{"compound": "AgBS₂", "space_group": "I4̄2d", "system": "-3% biaxial strain in the (001) plane", "method": "HSE06+BSE", "refractive index at 589 nm with excitons": 2.853}
{"compound": "Hf₄InGeN₂", "space_group": "P6̄m2", "system": "on the lattice of Hf4InSnN2", "method": "PBEsol", "resistivity from phonons at 300 K (in the basal plane) [μΩ cm]": 23.57, "resistivity from phonons at 300 K (along c) [μΩ cm]": 50.92, "electron-phonon coupling constant λ": 0.460, "electrons' mean free path at 300 K [nm]": 5.760}
{"compound": "WCo₃AlCu", "space_group": "I4/mmm", "method": "PBEsol+DMFT", "computed band gap [eV]": 0.00}
{"compound": "BaMgO₂", "space_group": "P4/nmm", "method": "r²SCAN", "computed band gap [eV]": 3.19}
{"compound": "MgHgSe₂", "space_group": "P4̄m2", "system": "+1.2% biaxial strain in the (001) plane", "method": "PET-OMat-S (machine-learned potential)", "remark": "without LO-TO splitting", "top optical phonon [cm⁻¹]": 263}
{"compound": "Ca₂Rh₃As", "space_group": "R3̄m", "system": "+1% biaxial strain in the (0001) plane, other dimensions held", "method": "TPSS", "density of states within about 0.2 eV of the Fermi level [states/eV per atom]": 0.535}
{"compound": "ZnWO₄", "space_group": "P2/c", "method": "r2SCAN+SOC", "computed band gap [eV]": 3.29}
{"compound": "HfTa₃P₄", "space_group": "Pm3̄m", "method": "PBEsol", "lowest optical phonon at the zone centre (negative if imaginary) [cm⁻¹]": -92.55}
{"compound": "K₂SnSeTe", "space_group": "P2₁/m", "method": "PBEsol", "energy of formation [eV per atom]": -0.82}
{"compound": "Sc₆NiRu₂Ir₃", "space_group": "C2/m", "system": "+3% uniaxial strain along [010]", "method": "CHGNet 0.3.0 (machine-learned potential)", "remark": "without LO-TO splitting", "top optical phonon [cm⁻¹]": 188}
{"compound": "Cs₄AuI₂Cl", "space_group": "P2/m", "method": "SevenNet-l3i5+D3(BJ) (machine-learned potential)", "shear modulus (Hill average) [GPa]": 3.79, "Young's modulus (Hill average) [GPa]": 10.16, "highest zone-centre vibration of the computed cell [cm⁻¹]": 102.7, "Poisson's ratio (Hill average)": 0.342, "longitudinal speed of sound in a polycrystal [km/s]": 1.926, "transverse speed of sound in a polycrystal [km/s]": 0.944}
{"compound": "Ca₂SnTe₃", "space_group": "Immm", "system": "+1% uniaxial strain along [010]", "method": "HSE06", "computed band gap [eV]": 1.54}
{"compound": "HgMgS₂", "space_group": "P3m1", "method": "PBEsol", "density [g/cm³]": 4.998, "mean distance to the nearest neighbour [Å]": 2.479, "lattice constant a [Å]": 4.099, "lattice constant c [Å]": 6.599, "mean distance from the Mg site to its 4 nearest neighbours [Å]": 2.462}
{"compound": "AlBP₂", "space_group": "Pmn2₁", "system": "+1.5% uniaxial strain along [100]", "method": "PBEsol", "lowest optical phonon at the zone centre (negative if imaginary) [cm⁻¹]": 89.62, "mean lattice thermal conductivity at 300 K [W/(m K)]": 57.10, "mean lattice thermal conductivity at 300 K with a single isotope of each element [W/(m K)]": 57.83}
{"compound": "Hg₄CdSeTe₄", "space_group": "R3m", "method": "Stillinger-Weber (force field)", "lowest optical phonon at the zone centre (negative if imaginary) [cm⁻¹]": 23.49}
{"compound": "NiSnIn", "space_group": "Imma", "method": "HSE06", "density of states within about 0.2 eV of the Fermi level [states/eV per atom]": 0.325}
{"compound": "V₂CuC", "space_group": "R3̄m", "system": "on the lattice of V2RhC", "method": "r2SCAN+SOC", "computed band gap [eV]": 0.00}
{"compound": "delafossite CuAlO₂", "space_group": "R3̄m", "method": "mBJ", "computed band gap [eV]": 2.17}
{"compound": "Pb₂SeTe", "space_group": "P3m1", "system": "at 0.5 GPa", "method": "PBEsol", "lowest optical phonon at the zone centre (negative if imaginary) [cm⁻¹]": 15.66}
{"compound": "BaCuGe₃", "space_group": "I4mm", "method": "HISS", "bulk modulus [GPa]": 65}
{"compound": "RbCdBiBr₃Cl₃", "space_group": "P1", "method": "PET-OMAD-S (machine-learned potential)", "remark": "without LO-TO splitting", "top optical phonon [cm⁻¹]": 223}
{"compound": "Pb4SSe3", "space_group": "R-3m", "method": "PBEsol", "energy of formation [eV per atom]": -0.54}
{"compound": "KGaSn", "space_group": "P63/mmc", "method": "HSE06", "computed band gap [eV]": 0.51}
{"compound": "Sc₂AlN₃", "space_group": "Immm", "system": "at 2.5 GPa", "method": "PET-OMat-S (machine-learned potential)", "volume [Å³ per atom]": 10.5}